Computed values

According to r2SCAN, the (110) facet of Ba$_{5}$Sr$_{4}$Mg (P4/mmm) (12.3 Å film) has a work function of 2.41 eV. At the HSE03 level, the (010) facet of Hf$_{2}$S$_{3}$ (C2/m) (10.6 Å film) shows a work function of 3.88 eV. According to HISS, the (100) facet of HfNb$_{6}$Mo$_{2}$ (C2/m) (9.8 Å film) has a work function of 3.85 eV. According to r2SCAN, the (001) facet of ScPtAl (Pnma) (11.3 Å film) has a work function of 3.58 eV.